First-principles data

formula  system  method  remark  Bader charge on the reacting O atom in the transition state [e]  Bader charge on the reacting H atom in the transition state [e]  Bader charge on the reacting Mo atom in the transition state [e]
methylated amorphous SiO2 (a model of SiOCH), with 2.8 Si-CH3 and 1.4 OH per nm²  reaction O-H* + MoCp2H2 → O-MoH2(C5H5)* + CpH (MoCp2H2 = bis(cyclopentadienyl)dihydridomolybdenum), 1.45 nm² cell  r2SCAN+rVV10  one patch of a glass that a learned potential made; the slab may have a lower form  -1.58  0.19  1.48